Crystal	Case	Functional	Remark	Result
bare Ta(110)	ordered monolayer of the phosphonic acid C2H7O3P (R-PO(OH)2 → RPO3H* + ½ H2, R = ethyl), 4.35 molecules per nm², 1 per cell	rev-vdW-DF2	this kind of calculation missed its lab check; such changes were mostly too negative	change in work function after coating (Δφ) -2.57 eV
(111) face of bare iridium	ordered monolayer of the phosphonic acid C6H7O3P (R-PO(OH)2 → RPO3H* + ½ H2, R = phenyl), 3.93 molecules per nm², 2 per cell	r2SCAN+rVV10 on rev-vdW-DF2 geometries	this kind of calculation missed its lab check; such changes were mostly too negative	change in work function after coating (Δφ) -2.15 eV
WO3(001) (monoclinic, clean surface)	ordered monolayer of the phosphonic acid C6H2F5O3P (R-PO(OH)2 → RPO3H* + H*, R = pentafluorophenyl, H* on a surface anion), 1.84 molecules per nm², 1 per cell	optB88-vdW on rev-vdW-DF2 geometries	this kind of calculation missed its lab check; such changes were mostly too negative; protons moved, so the layer isn't quite the equation's product	ΔΦ (vacuum level shift, no band bending) -0.76 eV
unmodified NiAl (110) surface	ordered monolayer of the carboxylic acid C9H18O2 (R-COOH → RCOO* + ½ H2, R = octyl), 4.33 molecules per nm², 1 per cell	optB88-vdW on rev-vdW-DF2 geometries	this kind of calculation missed its lab check; such changes were mostly too negative; noisy by about 0.05 eV	change in work function after coating (Δφ) -1.80 eV
(111) face of bare platinum	ordered monolayer of the phosphonic acid C12H11O3P (R-PO(OH)2 → RPO3H* + ½ H2, R = biphenyl-4-yl), 3.75 molecules per nm², 1 per cell	BEEF-vdW on rev-vdW-DF2 geometries	this kind of calculation missed its lab check; such changes were mostly too negative	change in work function after coating (Δφ) -1.83 eV
unmodified AlN (10-10) surface	ordered monolayer of the phosphonic acid C6H7O3P (R-PO(OH)2 → RPO3H* + H*, R = phenyl, H* on a surface anion), 3.24 molecules per nm², 1 per cell	optB88-vdW on rev-vdW-DF2 geometries	this kind of calculation missed its lab check; such changes were mostly too negative; protons moved, so the layer isn't quite the equation's product	ΔΦ (vacuum level shift, no band bending) 0.69 eV
bare rutile SnO2(110)	ordered monolayer of the phosphonic acid C10H6F17O3P (R-PO(OH)2 → RPO3H* + H*, R = 1H,1H,2H,2H-perfluorodecyl, H* on a surface anion), 1.86 molecules per nm², 2 per cell	r2SCAN+rVV10 on rev-vdW-DF2 geometries	this kind of calculation missed its lab check; sensitive to the slab's thickness; such changes were mostly too negative; protons moved, so the layer isn't quite the equation's product	ΔΦ (vacuum level shift, no band bending) -0.05 eV
unmodified GaN (10-10) surface	ordered monolayer of the thiol C6H5F9S (R-SH → RS* + H*, R = 1H,1H,2H,2H-perfluorohexyl, H* on a surface anion), 2.03 molecules per nm², 1 per cell	optB88-vdW on rev-vdW-DF2 geometries	this kind of calculation missed its lab check; such changes were mostly too negative	ΔΦ (vacuum level shift, no band bending) 0.63 eV
bare Al(111)	ordered monolayer of the phosphonic acid C12H27O3P (R-PO(OH)2 → RPO3* + H2, R = dodecyl), 4.84 molecules per nm², 1 per cell	r2SCAN+rVV10 on rev-vdW-DF2 geometries	this kind of calculation missed its lab check; such changes were mostly too negative; a thicker slab binds a little more weakly; the molecules pull a cation off the surface, and may etch it	change in work function after coating (Δφ) -1.88 eV
bare Cu(100)	ordered monolayer of the carboxylic acid C7HF5O2 (R-COOH → RCOO* + ½ H2, R = pentafluorophenyl), 2.63 molecules per nm², 1 per cell	BEEF-vdW on rev-vdW-DF2 geometries	this kind of calculation missed its lab check; such changes were mostly too negative	change in work function after coating (Δφ) 0.20 eV
(111) face of bare palladium	ordered monolayer of the phosphonic acid C8H19O3P (R-PO(OH)2 → RPO3H* + ½ H2, R = octyl), 4.36 molecules per nm², 2 per cell	optB88-vdW on rev-vdW-DF2 geometries	this kind of calculation missed its lab check; r2SCAN+rVV10's magnetism here may be an artefact; such changes were mostly too negative; noisy by about 0.05 eV	change in work function after coating (Δφ) -1.32 eV
(111) face of bare gold	ordered monolayer of the phosphonic acid C4H11O3P (R-PO(OH)2 → RPO3* + H2, R = butyl), 3.43 molecules per nm², 1 per cell	r2SCAN+rVV10 on rev-vdW-DF2 geometries	this kind of calculation missed its lab check; such changes were mostly too negative; without the herringbone reconstruction	change in work function after coating (Δφ) 0.47 eV
bare anatase TiO2(101)	ordered monolayer of the carboxylic acid C7HF5O2 (R-COOH → RCOO* + H*, R = pentafluorophenyl, H* on a surface anion), 2.07 molecules per nm², 2 per cell	rev-vdW-DF2	this kind of calculation missed its lab check; such changes were mostly too negative	ΔΦ (vacuum level shift, no band bending) -0.58 eV
uncovered β-Ga2O3 (010) surface	ordered monolayer of the alcohol C10H5F17O (R-OH → RO* + H*, R = 1H,1H,2H,2H-perfluorodecyl, H* on a surface anion), 1.46 molecules per nm², 1 per cell	rev-vdW-DF2	this kind of calculation missed its lab check; such changes were mostly too negative; includes a rearrangement of the surface	ΔΦ (vacuum level shift, no band bending) 0.07 eV
bare Ag(111)	ordered monolayer of the alkyne C20H38 (R-C≡CH → RCC* + ½ H2, R = octadecyl), 5.56 molecules per nm², 2 per cell	optB88-vdW on rev-vdW-DF2 geometries	this kind of calculation missed its lab check; such changes were mostly too negative; noisy by about 0.05 eV	change in work function after coating (Δφ) -1.58 eV
unmodified TiN (100) surface	ordered monolayer of C6H6O (R-OH → RO* + ½ H2, R = phenyl), 4.48 molecules per nm², 2 per cell	rev-vdW-DF2	this kind of calculation missed its lab check; such changes were mostly too negative	change in work function after coating (Δφ) 0.77 eV
4H-SiC(0001), with one OH on each top Si atom	ordered monolayer of the aminosilane C16H37NSi (O-H* + R-SiMe2(NMe2) → O-SiMe2R* + HNMe2, R = dodecyl), 3.05 molecules per nm², 1 per cell	r2SCAN+rVV10 on rev-vdW-DF2 geometries	this kind of calculation missed its lab check; on the hexagonally stacked one of this polytype's two terraces; such changes were mostly too negative; the uncoated slab has two close forms, which differ in work function; the reference surface relaxed to a lower form	ΔΦ (vacuum level shift, no band bending) -0.40 eV
(111) face of bare nickel	ordered monolayer of the sulfonic acid C8H18O3S (R-SO3H → RSO3* + ½ H2, R = octyl), 4.81 molecules per nm², 1 per cell	optB88-vdW on rev-vdW-DF2 geometries	this kind of calculation missed its lab check; such changes were mostly too negative; noisy by about 0.05 eV	change in work function after coating (Δφ) -0.59 eV